Simulation summary

## Ca4BiTe2Cl (I4/mmm)
DFT (PBEsol) results
Voigt–Reuss–Hill shear modulus: 22.44 GPa
E<sub>VRH</sub>: 55.76 GPa
C<sub>11</sub>: 89.29 GPa
C<sub>12</sub>: 12.88 GPa
C<sub>13</sub>: 13.78 GPa